AlMoFe2 (Fm-3m, #225) by r²SCAN -> plasma frequency 4.21 eV, rms Fermi velocity 4.11 ×10⁵ m/s, resistivity times mean free path 12.7 ×10⁻¹⁶ Ω m²